When a Zr-for-Sc substitution in bixbyite Sc$_{2}$O$_{3}$ (charge -1, on the Sc site with 6 O at 2.08 to 2.16 Å, atom: Sc with 6 O at 2.06 to 2.36 Å, 3.4 Å from the defect) is calculated with r2SCAN ΔSCF (remark: such values missed their lab check, which had only other elements), the Sc 2p BE shift referenced to the same crystallographic site in the pristine host is -1.88 eV, the Sc 2p XPS chemical shift vs. the mean of all scandium sites in the defect-free crystal is -1.91 eV, the initial-state contribution to the Sc 2p core-level shift relative to the same site in the perfect crystal is -0.78 eV and the final-state relaxation contribution to the Sc 2p BE shift from the perfect-lattice value at the same site is -1.10 eV.

When S on N's site next to Sc on Ga's site in wurtzite GaN in P63mc (charge +1, atom: Sc with 4 N at 2.03 to 2.44 Å and 1 S at 2.48 Å, part of the defect) is calculated with HSE06 ΔSCF on r2SCAN geometries (remark: such values missed their lab check, which had only other elements), the Sc 2p core-level binding energy shift relative to substitutional Sc on the Ga site in charge state 0 is 0.39 eV.

When a N-site vacancy adjacent to a Sc-for-Al substitution in wurtzite AlN (charge +1, atom: Sc with 4 N at 2.02 to 2.88 Å, part of the defect) is calculated with r2SCAN ΔSCF (remark: such values missed their lab check, which had only other elements), the Sc 2p core-level binding energy shift relative to substitutional Sc on the Al site in charge state 0 is 0.76 eV, the initial-state contribution to the Sc 2p core-level shift relative to substitutional Sc on the Al site in charge state 0 is 1.18 eV and the core-hole screening contribution to the Sc 2p binding-energy shift with respect to substitutional Sc_Al with charge 0 is -0.42 eV.

We ran r2SCAN ΔSCF on Li on Mg's site next to Sc on Mg's site in MgO in Fm-3m (charge 0, atom: Sc with 6 O at 2.06 to 2.15 Å, part of the defect) (remark: such values missed their lab check, which had only other elements) and found that its Sc 2p core-level binding energy shift relative to substitutional Sc on the Mg site in charge state +1 is -0.48 eV, its initial-state contribution to the Sc 2p core-level shift relative to substitutional Sc on the Mg site in charge state +1 is -0.48 eV and its core-hole screening contribution to the Sc 2p binding-energy shift with respect to substitutional Sc_Mg with charge +1 is 0.00 eV.